Within r2SCAN, Mg2InCr3S8 (R-3m, No. 166) is found to have a shear modulus of 34.2 GPa, a modulus of elasticity of 90.2 GPa, a ν of 0.32, a volumetric mass density of 3.46 g/cc, a bulk modulus (K) of 82.4 GPa and an elastic anisotropy (universal index) of 0.75.
Within r2SCAN, FeCoAlSi (F-43m, No. 216) is found to have a shear modulus of 137 GPa, a modulus of elasticity of 339 GPa, a ν of 0.24, a volumetric mass density of 6.60 g/cc, a bulk modulus (K) of 215 GPa and an elastic anisotropy (universal index) of 0.17.
YCo2P2 (P4/nmm, No. 129) was studied in r2SCAN, where its shear modulus equals 90.2 GPa, its modulus of elasticity equals 229 GPa, its ν equals 0.27, its volumetric mass density equals 6.50 g/cc, its bulk modulus (K) equals 166 GPa and its elastic anisotropy (universal index) equals 0.17.
UOs2Si2 (I4/mmm) was studied in r2SCAN, where its shear modulus equals 101 GPa, its modulus of elasticity equals 258 GPa, its ν equals 0.27, its volumetric mass density equals 13.4 g/cc, its bulk modulus (K) equals 189 GPa and its elastic anisotropy (universal index) equals 0.16.
AgGaSiO4 (I-4, No. 82) was studied in r2SCAN, where its shear modulus equals 28.4 GPa, its modulus of elasticity equals 76.9 GPa, its ν equals 0.35, its volumetric mass density equals 4.58 g/cc, its bulk modulus (K) equals 87.0 GPa and its elastic anisotropy (universal index) equals 0.30.
V2O3(OH)2 (C2/m, No. 12) was studied in r2SCAN+U+rVV10, where its shear modulus equals 35.8 GPa, its modulus of elasticity equals 94.4 GPa, its ν equals 0.32, its volumetric mass density equals 3.58 g/cc, its bulk modulus (K) equals 65.8 GPa and its elastic anisotropy (universal index) equals 5.3.
Within r2SCAN+rVV10, tin ditelluride (SnTe2) (P-3m1, No. 164) is found to have a shear modulus of 11.1 GPa, a modulus of elasticity of 29.0 GPa, a ν of 0.31, a volumetric mass density of 6.42 g/cc, a bulk modulus (K) of 16.8 GPa and an elastic anisotropy (universal index) of 4.3.
Within r2SCAN+U, BaV6O11 (Cmcm, No. 63) is found to have a shear modulus of 81.9 GPa, a modulus of elasticity of 215 GPa, a ν of 0.31, a volumetric mass density of 5.24 g/cc, a bulk modulus (K) of 187 GPa and an elastic anisotropy (universal index) of 0.33.